formula & symmetry & system & method & lattice thermal conductivity in its best direction at 300 K by the Boltzmann equation in HSE06 [W/(m K)] & mean lattice thermal conductivity with one isotope of each element at 300 K by the Boltzmann equation in HSE06 [W/(m K)] & share of the heat-carrying phonons' scattering that is by four-phonon collisions at 300 K by the Boltzmann equation in HSE06 [%] & free path beyond which half of the heat is carried at 300 K by the Boltzmann equation in HSE06 [nm] & lattice thermal conductivity along a at 300 K by the Boltzmann equation in HSE06 [W/(m K)] & lattice thermal conductivity along b at 300 K by the Boltzmann equation in HSE06 [W/(m K)] \\
\hline
LiCaSb & Pnma & temperature: 300 & HSE06 hybrid DFT & 4.24 & 3.74 & 8.8 & 29.0 & 4.06 & 4.24 \\